Computed values

At the DFT (r2SCAN) level, Al3In5P2Sb6 (Pm) shows a mixing energy relative to Al4PSb3 and In4PSb3 in the R3m structure of 10.87 meV per atom.